Calculated properties

Within r²SCAN, Y on La's site next to interstitial H in hexagonal La2O3 in P-3m1 (charge +1, C1 symmetry) is found to have a hydrogen–oxygen bond distance in the defect center of 0.979 Å, a d(H···O) from the defect H to the closest acceptor it faces of 1.913 Å and a total magnetic moment (spin contribution) of 0 Bohr magnetons.